{"formula": "L12 NiAu₃", "sg": "Pm3̄m, No. 221", "case": "+3% strain along [110], no Poisson relaxation", "xc": "RPBE", "remark": "doubtful", "DOS within ~0.2 eV of EF [states/eV per atom]": 0.659, "average Fermi velocity [10⁵ m/s]": 4.658}
{"formula": "HfZrTiN₃", "sg": "P3m1, No. 156", "case": "under biaxial strain of +2.25% in the (0001) plane, other dimensions fixed", "xc": "r2SCAN+rVV10", "DOS within ~0.2 eV of EF [states/eV per atom]": 0.355}